DFT (LDA) gives wurtzite Zn0.67Mg0.33O with Na on 8.33% of the cation sites and compensating vacancies on 4.17% of the O sites (stress-free, one quasi-random Zn28Mg16Na4O46 cell, lowest unconstrained path found for polarization reversal in 48 formula units) (remark: not checked against measurements) a switching barrier of 45.5 meV per formula unit.
HSE06 on r²SCAN+rVV10 geometries predicts that polar orthorhombic (Pca21) HfO2 with N on 3.12% of the anion sites and compensating vacancies on 1.56% of the O sites ((111) film at 0% biaxial strain, Hf32O61N2 cell, uniform polarization reversal with oxygen crossing the cation planes, through Pbcm) (remark: not checked against measurements) has a switching barrier of 208.6 meV per formula unit.